First-principles data

compound & space group & system & theory & remark & core-level Al 2p binding-energy shift (relative to the perfect crystal) [eV] \\
\hline
α-aluminium oxide & R-3c & Ir(i), charge -1, atom: Al with 5 O at 1.75 to 2.25 Å and 1 Ir at 2.20 Å, 2.2 Å from the defect & HSE06 ΔSCF on r²SCAN geometries & such values missed their lab check, which had only other elements & -1.36 \\